Simulation summary

(100) Ca4Sb2N surface [I4/mmm], thickness t = 4.7 Å by r2SCAN (remark: doubtful) → DOS near E_F (about ±0.2 eV) 0.981 states/eV per atom
NpFe2Ge2 [I4/mmm] by TM → DOS near E_F (about ±0.2 eV) 1.557 states/eV per atom, spin polarization near E_F 59.46 %, max. atomic spin moment m_s 3.472 μB
La2Ir2Ni [Immm], (100) surface, 6.4 Å film by BLYP → DOS near E_F (about ±0.2 eV) 1.186 states/eV per atom
(100) YMn2Si2 surface [I4/mmm], thickness t = 3.8 Å by PBEsol+SOC → DOS near E_F (about ±0.2 eV) 0.813 states/eV per atom, max. atomic spin moment m_s 2.606 μB, maximum on-site orbital magnetic moment (absolute value) 0.016 μB